Simulation summary

hexagonal Ba3Sr3B2P2O6 (P-6m2); HISS (remark: doubtful: it includes the strain energy of another functional's geometry); E_mix (ref. Sr3BPO3 and Ba3BPO3, both P63/mmc) 18.10 meV per atom